Computed values

With HSE12s, we obtain for Fr1 Rb1 S1 Se3 in Cm (remark: doubtful: it includes the strain energy of another functional's geometry) an energy of mixing from FrRbSe4 and FrRbS4 in the C2/m structure of 12.25 meV/atom.